Simulation summary

MgZn4S5 in I-4 was studied in r2SCAN, where its E_f equals -1.1 eV per atom.
KMgAlP2 in P2/m was studied in HSE06, where its E_f equals -0.8 eV per atom.
Within HSE06, CsNbO3 in R-3 is found to have an E_f of -2.5 eV per atom.
Li4IrH5 in I4/m was studied in r2SCAN, where its E_f equals -0.4 eV per atom.
Within r2SCANh, Pb4La4Ti7O24 in P-43m is found to have an E_f of -3.0 eV per atom.
Within HSE06, AgNbO3 in R3c is found to have an E_f of -1.9 eV per atom.
Be3As2 in P-1 was studied in r2SCAN, where its E_f equals -0.1 eV per atom.
Within r2SCAN+U, La5V2O12 in C2 is found to have an E_f of -3.4 eV per atom.